Simulation summary

Within HISS, an O vacancy with added 2 H near the interface of Al2O3 on GaN(0001) (1.1 Å into the amorphous Al2O3 from interface 1, the Ga face, (0001), of GaN against Al2O3) (remark: one site in one model; shallow levels aren't counted; the passivant doesn't stay bonded at the defect; includes a wider rearrangement of the stack) is found to have a stable charge state at the VBM of GaN of 4 e and a charge state with the lowest formation energy for E$_{F}$ at the CBM of GaN of 0.00 e. Within DFT-HSE06, an N vacancy with added 2 H near the interface of pseudomorphic Al0.25Ga0.75N on GaN(0001) (1.6 Å deep in GaN, interface 1, Ga-face (0001) GaN/Al$_{0.25}$Ga$_{0.75}$N) (remark: one site in one model; shallow levels aren't counted; the passivant doesn't stay bonded at the defect; its depth differs with its charge) is found to have a stable charge state at the VBM of GaN of 3 e and a charge state with the lowest formation energy for E$_{F}$ at the CBM of GaN of 1 e. an N vacancy near the interface of Al2SiO5 on GaN(0001) (6.2 Å into the GaN from interface 2, the N face, (000-1), of GaN against Al2SiO5, at a site bonded to 4 Ga) was studied in DFT-r2SCAN (remark: one site in one model; shallow levels aren't counted), where its stable charge state at the VBM of GaN equals 1 e and its charge state with the lowest formation energy for E$_{F}$ at the CBM of GaN equals 0.00 e. Within DFT-HSE06, an N vacancy plus F close to the interface between Si$_{3}$N$_{4}$ and a polar face of GaN (1.4 Å deep in GaN, interface 1, Ga-face (0001) GaN/Si$_{3}$N$_{4}$) (remark: one site in one model; shallow levels aren't counted) is found to have a stable charge state at the VBM of GaN of 2 e and a charge state with the lowest formation energy for E$_{F}$ at the CBM of GaN of 0.00 e. substitutional N on the O site near the interface of SiO$_{2}$ on the polar faces of GaN (1.2 Å deep in a-SiO$_{2}$ on N-face GaN (000$\bar{1}$), interface 2, 2 Si neighbours) was studied in HISS (remark: one site in one model; shallow levels aren't counted; includes a wider rearrangement of the stack), where its stable charge state at the VBM of GaN equals 2 e and its charge state with the lowest formation energy for E$_{F}$ at the CBM of GaN equals -1 e.